Simulation summary

r2SCAN+D3(BJ) gives C₁₄H₄Te₁₂ (P1̄) (P = 3 GPa) a lattice parameter a of 6.515 Å, a unit-cell parameter b of 6.659 Å, a length of lattice vector c of 13.63 Å, a calculated density of 5.197 g/cc, a mean nearest-neighbor separation of 1.572 Å and a min. H–1NN distance of 1.086 Å. HSE12 gives Al1 Co1 Nb1 (P6₃/mmc) (remark: doubtful: a missing or small moment may come from starting with too little spin, or none) an incompressibility of 203 GPa.